DFT results

weberite Na₂NiGaF₇; r2SCAN+U; maximum spin moment within an atomic sphere: 1.74 Bohr magnetons; avg. spin splitting (VBM − 1 eV to VBM): 0.013 eV; average spin splitting in the lowest 1 eV of unoccupied states: 0.031 eV; ΔE (lowest non-altermagnetic order minus lowest altermagnetic order): 0.5 meV per magnetic atom